Simulation summary

DFT-r2SCAN run on Zr2Si3Te in Cmcm finished: r2SCAN square-wire resistivity ρ (w = 8 nm, T = 300 K) = 48.8 μΩ·cm
DFT-r2SCAN run on Ti2ReGa in Fm-3m, cubic finished: r2SCAN square-wire resistivity ρ (w = 8 nm, T = 300 K) = 75.0 μΩ·cm
DFT-r2SCAN run on LaPtP in P63/mmc, hexagonal finished: r2SCAN square-wire resistivity ρ (w = 8 nm, T = 300 K) = 56.2 μΩ·cm
DFT-r2SCAN run on HfTi3Os4 in Im-3m, cubic finished: r2SCAN square-wire resistivity ρ (w = 8 nm, T = 300 K) = 33.8 μΩ·cm
DFT-r2SCAN run on NaHg3 in Pm-3m, cubic finished: r2SCAN square-wire resistivity ρ (w = 8 nm, T = 300 K) = 37.4 μΩ·cm
DFT-r2SCAN run on Ca4Cu3IrN4 in Cmmm finished: r2SCAN square-wire resistivity ρ (w = 8 nm, T = 300 K) = 3.7 μΩ·cm
DFT-r2SCAN run on CsCl-type LiPd finished: r2SCAN square-wire resistivity ρ (w = 8 nm, T = 300 K) = 12.5 μΩ·cm
DFT-r2SCAN run on PdBe4Zn in F-43m finished: r2SCAN square-wire resistivity ρ (w = 8 nm, T = 300 K) = 36.6 μΩ·cm
DFT-r2SCAN run on Pt2InSb in P-3m1 finished: r2SCAN square-wire resistivity ρ (w = 8 nm, T = 300 K) = 19.8 μΩ·cm
DFT-r2SCAN run on NbW in Cmme, orthorhombic finished: r2SCAN square-wire resistivity ρ (w = 8 nm, T = 300 K) = 14.0 μΩ·cm
DFT-r2SCAN run on Lu3As2Te in P63/mmc, hexagonal finished: r2SCAN square-wire resistivity ρ (w = 8 nm, T = 300 K) = 30.4 μΩ·cm
DFT-r2SCAN run on RbK7ZnSn in P3m1, trigonal finished: r2SCAN square-wire resistivity ρ (w = 8 nm, T = 300 K) = 23.4 μΩ·cm
DFT-r2SCAN run on SrNi2Ge in P63/mmc, hexagonal finished: r2SCAN square-wire resistivity ρ (w = 8 nm, T = 300 K) = 13.7 μΩ·cm
DFT-r2SCAN run on Th2SbP in R-3m, rhombohedral finished: r2SCAN square-wire resistivity ρ (w = 8 nm, T = 300 K) = 58.8 μΩ·cm
DFT-r2SCAN run on AuIn2 in Fm-3m, cubic finished: r2SCAN square-wire resistivity ρ (w = 8 nm, T = 300 K) = 19.5 μΩ·cm
DFT-r2SCAN run on LaAuSiH in P3m1, trigonal finished: r2SCAN square-wire resistivity ρ (w = 8 nm, T = 300 K) = 37.2 μΩ·cm
DFT-r2SCAN run on Ta2ReOs in Fm-3m, cubic finished: r2SCAN square-wire resistivity ρ (w = 8 nm, T = 300 K) = 59.0 μΩ·cm
DFT-r2SCAN run on Ca2Cu3Ga in Cm, monoclinic finished: r2SCAN square-wire resistivity ρ (w = 8 nm, T = 300 K) = 33.5 μΩ·cm
DFT-r2SCAN run on Lu2OsAu in Fm-3m finished: r2SCAN square-wire resistivity ρ (w = 8 nm, T = 300 K) = 14.7 μΩ·cm
DFT-r2SCAN run on Sc2N in R-3m, rhombohedral finished: r2SCAN square-wire resistivity ρ (w = 8 nm, T = 300 K) = 34.2 μΩ·cm
DFT-r2SCAN run on RbIn4 in I4/mmm finished: r2SCAN square-wire resistivity ρ (w = 8 nm, T = 300 K) = 38.2 μΩ·cm
DFT-r2SCAN run on LiMgPtIn in F-43m, cubic finished: r2SCAN square-wire resistivity ρ (w = 8 nm, T = 300 K) = 18.5 μΩ·cm
DFT-r2SCAN run on TiAsTe in Immm, orthorhombic finished: r2SCAN square-wire resistivity ρ (w = 8 nm, T = 300 K) = 88.0 μΩ·cm
DFT-r2SCAN run on LaAl2C2 in P-3m1, trigonal finished: r2SCAN square-wire resistivity ρ (w = 8 nm, T = 300 K) = 26.7 μΩ·cm